First-principles data

- OH-terminated amorphous Al$_{2}$O$_{3}$ (7.2 OH nm⁻²), reaction C4H12NSi* + H2O → C4H13NOSi + H* at a full inhibitor layer of bis(dimethylamino)dimethylsilane (bound by SiMe2(NMe2)2 + H* → SiC4H12N* + C2H7N; 1.8 per nm²), 1.11 nm² cell: ωB97M-V//r2SCAN+rVV10 (remark: r2SCAN+rVV10 missed its lab check on layers' densities and losses; one patch of a glass that a learned potential made; the slab has a lower form) reaction energy (from the separated reactants to the adsorbed products) 0.39 eV, reaction energy (from the separated reactants to the separated products) 1.24 eV, reaction energy (from the separated reactants to the separated products, with the surface annealed) 1.06 eV, desorption energy of the gaseous product 0.85 eV
- diamond-cubic germanium in Fd$\bar{3}$m, F–H complex (F$_{i}$–H$_{i}$), at the measured lattice, charge 0, C3v symmetry, local vibrational mode: the 2nd highest of 3, mainly a stretch of Ge-F: DFT (r2SCAN) (remark: the structure may be metastable in r2SCAN) share of the mode's kinetic energy (on the defect's F) 0.86, share of the mode's kinetic energy (on a Ge 1.80 Å from the defect's H) 0.13, angle of the motion from a ⟨111⟩ direction (for the defect's F) 0 degrees
- aqueous Si-O bond rupture in the Si(OSiH$_{3}$)$_{2}$(NH$_{2}$)-OSiH$_{3}$ cluster model of Si oxynitride with HF and H$_{3}$O⁺ as co-reactants, 3 further explicit waters, etchant at 1 mol/L, its parts already together, associative path: ωB97M-V/C-PCM//B3LYP-D4 (remark: this method missed its lab check; in ωB97M-V/SMD it lies below a neighboring minimum, so is no barrier from that side) Gibbs energy of the third transition state relative to the separated reactants (H transfer, 25 °C) -21.1 kJ/mol
- MoO2(acac)2 adsorbed on Mo(110) precovered with 11.4 Si per nm², 1.75 nm² cell, acac: acetylacetonate: rev-vdW-DF2 shortest bond from adsorbate O to surface Si 1.64 Å, longest C-C bond length within the adsorbate 1.50 Å, longest Mo-O bond length within the adsorbate 2.03 Å, longest C-O bond length within the adsorbate 1.30 Å
- the reaction H2* → 2 H* on Ru(0001) precovered with 5.9 C2H5 per nm², 1.02 nm² cell: harmonic transition-state theory on r2SCAN+rVV10//rev-vdW-DF2 (remark: the same calculation in rev-vdW-DF2 missed its lab check on clean surfaces' barriers; getting through the layer probably has a higher barrier; no saddle, as the path falls straight to the products) log10 of the backward rate constant in s⁻¹ (300 °C, per site at unit coverages) 4.3, log10 of the reaction probability per collision from the gas (300 °C, if the layer doesn't block it) 0.0
- bare Si(100) slab with p(2×2) buckled dimer rows, etch step (*Si)2(*SiI)SiI → the surface without it + SiI2(g) (SiI2 leaving, with its neighbour's I; once the site has reacted with 1 I2), 1.18 nm² cell: r2SCAN+rVV10 (remark: it's only for a move to another site; the saddle may be that of another motion) zero-point correction to the activation barrier -0.08 eV
- [Ce(H$_{3}$SiO$_{4}$)(H$_{2}$O)$_{7}$]²⁺(aq), dodecahedral, doublet, ligand bound by 1 O, protonated at O ×3; ligand, in any protonation state: silicate: B3LYP-D4/C-PCM with no outer waters highest harmonic wavenumber 3842 cm-1
- rhodium thermal ALD on Rh(111), metal precursor dicarbonyl(cyclopentadienyl)rhodium(I), co-reactant O$_{3}$, doses: 10 Pa for 2 s then 100 Pa for 10 s, with 5 s purges: a mean-field microkinetic model on optB88-vdW//rev-vdW-DF2 (worse than guessing on published processes) (remark: this model missed its lab check; the model has no sink for the precursor's carbon, so any that stays limits growth; no sign that the precursor is stable) highest temperature of the ALD window (scanned from 50 to 400 °C) 400 °C
- amorphous Ga2O3, O atom (bonded to 3 Ga; 3.53 Å from the defect) at interstitial H (charge -1; as H on metal; nearest metals Ga at 1.6 Å, Ga at 2.0 Å, Ga at 2.7 Å, Ga at 2.8 Å and Ga at 3.2 Å): DFT (r2SCAN) (remark: such values missed their lab check; a learned potential made the glass; usually not the lowest form at this charge) quadrupole coupling C_Q of ¹⁷O 5.35 MHz, field-gradient asymmetry η 0.56
- chlorine abstraction from adsorbed Al(N(CH$_{3}$)$_{2}$)2Cl by the aluminum/iridium-terminated (110) face of IrAl to leave Al(N(CH$_{3}$)$_{2}$)2 and Cl on the surface: optB88-vdW//rev-vdW-DF2 (remark: the same calculation in rev-vdW-DF2 missed its lab check) activation barrier from the adsorbed reactant 0.75 eV, energy of the transition state relative to the gas-phase reactant -2.39 eV
- the gas-phase reaction Ta(N(CH3)2)5 → Ta(CH3NCH2)(N(CH3)2)3 + HN(CH3)2: r2SCAN+rVV10//PBE0-D3(BJ) (remark: the same calculation in ωB97M-V missed its lab check on main-group barriers) activation enthalpy at 298 K (one step) 130.2 kJ/mol
- gas-phase dissociative ionization e⁻ + MoO2Me → MoO2⁺ + CH3 + 2 e⁻: CCSD(T)//ωB97X-D3(BJ) (remark: not checked against measurements; some of this molecule's thresholds have a large triples correction) thermochemical threshold energy at 0 K 11.48 eV
- wurtzite GaN doped with 8.33% Lu on the cation sites, stress-free, one quasi-random Ga44Lu4N48 cell: r2SCAN+rVV10 (remark: this method missed its lab check) optical permittivity perpendicular to c 5.52, optical permittivity along c 5.69
- rutile SnO2 in P42/mnm, vacancy of O, charge +2: DFT (r2SCAN) (remark: such values missed their lab check) initial-state O 1s binding-energy shift from the perfect crystal (one atom 3.5 Å from the defect's centre, the higher in value of 2 sorts there) 0.58 eV
- rhombohedral molybdenum disulfide, Ru interstitial (Ru$_{i}$): hybrid DFT (HSE06) (remark: a lower state may be missing; less sure for a partly filled d or f shell; a charge may not be stable; this method missed its lab check) transition level above valence band (+2/+1) 0.45 eV, transition level below conduction band (+2/+1) 0.89 eV, transition level above valence band (+1/0) 0.65 eV, transition level below conduction band (+1/0) 0.69 eV, transition level above valence band (0/-1) 1.13 eV, transition level below conduction band (0/-1) 0.20 eV
- vapor-phase Mo(C$_{6}$H$_{6}$)$_{2}$ splitting into neutral Mo(C$_{6}$H$_{6}$) and C$_{6}$H$_{6}$ fragments: B2GP-PLYP-D3(BJ)//ωB97X-D3(BJ) (remark: not checked against measurements) bond dissociation energy at 0 K 3.78 eV